{"formula": "4-layer stack of BN in Ab Ca Ac Ca stacking", "case": "sites lettered from the bottom, anions in capitals", "xc": "rev-vdW-DF2", "remark": "not checked against measurements", "vertical distance between the adjacent surface atomic planes of layers 1 and 2, counted from the bottom [angstrom]": 3.269, "vertical distance between the adjacent surface atomic planes of layers 2 and 3, counted from the bottom [angstrom]": 3.272, "vertical distance between the adjacent surface atomic planes of layers 3 and 4, counted from the bottom [angstrom]": 3.285}